First-principles data

RbK2P in Fm-3m, S substituting for P, 1 in 8
functional: PBEsol+D3(BJ)
remark: doubtful
substitutional energy: -0.94 eV

Ta₂Nb₅ in C2/m, Sn(Nb) center (next to 9 Nb and 5 Ta), 1 in 20
functional: r2SCAN+SOC
remark: doubtful: it includes the strain energy of another functional's geometry
substitutional energy: -0.50 eV